DFT results

1. amorphous InGaZnO4 surface at a coverage of 6.9 OH per nm², surface Ga atom (bonded to 5 O; 4.4 Å below the adsorbate-free surface's top heavy atom) beside the adsorbed product of the step O-AlMeCl* + H2O → O-AlCl(OH)* + CH4 (earlier: AlMe2Cl monomer binds at O-H and loses Me as CH4), at a coverage of 0.86/nm²: r²SCAN ΔSCF on r²SCAN+rVV10 geometries (remark: its lab check passed, but had no case like this; one small patch, and a learned potential made the glass; the surface is metastable, as it has a lower form; the product may have lower forms) core-level Ga 2p3/2 binding-energy shift (relative to the substrate's own line) 0.26 eV, initial-state part of the Ga 2p3/2 shift (relative to the substrate's own line) 0.10 eV, final-state (screening) part of the Ga 2p3/2 shift (relative to the substrate's own line) 0.16 eV
2. methyl-functionalized amorphous SiO2 (model of SiOCH) with 2.8 Si-CH3/nm² and 1.4 OH/nm², reaction O-H* + RuCpEt(CO)2 → O-RuEt(CO)2* + CpH (RuCpEt(CO)2 = dicarbonyl(cyclopentadienyl)(ethyl)ruthenium) at a full inhibitor layer of bis(dimethylamino)dimethylsilane (bound by SiMe2(NMe2)2 + H* → SiC4H12N* + C2H7N; 0.7 per nm²), A = 1.45 nm², P = 10 Pa: transition-state theory on rev-vdW-DF2//r²SCAN+rVV10 (remark: not checked against measurements; one patch of a glass that a learned potential made; the slab may have a lower form; with estimated vibrations) log10 of the net rate per site in s⁻¹, ignoring competing reactions (150 °C) -16.4, log10 of the net rate per site in s⁻¹, ignoring competing reactions (250 °C) -13.0, log10 of the net rate per site in s⁻¹, ignoring competing reactions (350 °C) -11.0
3. amorphous HfO2 with a starting OH coverage of 6.7 nm⁻² and an adsorbed HF loading of 3.3 nm⁻², 1.20 nm² slab cell: HSE06//r²SCAN+rVV10 (remark: a rebuilt layer, which a real surface needn't reach; one patch of a glass that a learned potential made) highest occupied level of the slab's upper half (relative to vacuum) -7.60 eV, lowest unoccupied level of the slab's upper half (relative to vacuum) -1.49 eV
4. loss of one H atom from adsorbed 2,4-pentanedionate to give CH3C(O)CHC(CH2)O(a) and H(a) on Mo(321), acac: acetylacetonate: harmonic transition-state theory on RPBE//rev-vdW-DF2 log10 of the forward rate constant in s⁻¹ (200 °C) 8.4, log10 of the forward rate constant in s⁻¹ (300 °C) 9.2, log10 of the forward rate constant in s⁻¹ (400 °C) 9.8, log10 of the backward rate constant in s⁻¹ (300 °C, per site at unit coverages) 4.3
5. silicon-I, substitutional Ta dopant (TaSi), charge 0, spin 1/2, about D2d symmetry, nucleus: Si with 4 Si at 2.36 Å, 8.04 Å from the atom with the most spin, mean of 8 alike: PBEsol on HSE06 geometries net spin on the atom (in its Voronoi cell) 0.002 electrons
6. clean (0001)-oriented α-Al2O3 surface, surface Al atom (bonded to 3 O, and to F of the adsorbate; 0.5 Å above the adsorbate-free surface's top heavy atom) beside reacted MoF6 (split into F4Mo (on Al and O) and 2 × F (on Al)), at a coverage of 0.73/nm²: r²SCAN ΔSCF on r²SCAN+rVV10 geometries (remark: its lab check passed, but had no case like this; its calibration, in a metal, may not carry over; other products may be lower) core-level Al 2p3/2 binding energy (from the vacuum level of the adsorbate-free surface, calibrated to one measured line) 78.45 eV
7. bond scission of adsorbed CHCHCHCHCHCHCCH that gives CHCHCHCHCHCHCC* and H* on copper (111): RPBE//rev-vdW-DF2 activation barrier from the adsorbed reactant 1.43 eV
8. N on O's site in amorphous In-Ga-Zn oxide (In:Ga:Zn = 1:1:4), at an O site originally bonded to Ga at 1.84 Å, Zn at 1.99 Å, In at 2.18 Å, Zn at 2.25 Å: HSE06 (relaxed in HSE06) (remark: a learned potential made the glass; not checked against measurements, and a related check on crystals missed; one site in one model) reaction energy of filling the O vacancy (negative if favourable) (from ½N2, charge 0 when empty and -1 when filled, Fermi level at the conduction band minimum) -0.18 eV, reaction energy of filling the O vacancy (negative if favourable) (from ½N2, charge +2 when empty and -1 when filled, Fermi level at the conduction band minimum) -0.61 eV
9. Na_Ba substitutional defect at the 180° DW on (100) in tetragonal BaTiO3, a and b fixed to the SrTiO3 lattice, q = -1, defect site (0, 0, 0) in the paraelectric reference cell, 65 Å² of wall per defect, wall kept planar as it moves: r²SCAN on r²SCAN+rVV10 geometries (remark: not checked against measurements) barrier for the same area of wall without the defect 0.312 eV
10. O guest atoms at the symmetric (11-22)[1-100] tilt boundary of hcp Ru, at interstitial sites, 4.23 atoms nm⁻² of solute: r²SCAN + Landauer transport (remark: this method missed its lab check on pure metals' clean boundaries; may not be converged) specific resistance added to the clean boundary's 0.231 fΩ m², specific resistance 0.623 fΩ m², mean electron reflection probability 51.1 %, Landauer conductance per area 0.8204 ×10¹⁵ S/m²
11. initially clean (010) facet of α-phase MoO3 with HF adsorbed to a surface density of 10.8 × 10¹⁴ molecules/cm², reaction HF(g) → HF(surface, split or whole), 1.29 nm² slab cell: HSE06//r²SCAN+rVV10 (remark: not checked against measurements; a rebuilt layer, which a real surface needn't reach; the slab may be too thin) mean reaction energy (from zero up to this coverage) -0.35 eV, mean reaction energy (from 7.0 per nm² up to this coverage) -0.27 eV
12. amorphous Ga2O3, O atom (bonded to 3 Ga at 1.86 to 1.89 Å) (the 2nd highest in coupling of 3 such), melt-quench model no. 1, without defects: HSE06 on r²SCAN geometries (remark: such values missed their lab check; a learned potential made the glass) quadrupole coupling C_Q of ¹⁷O 6.20 MHz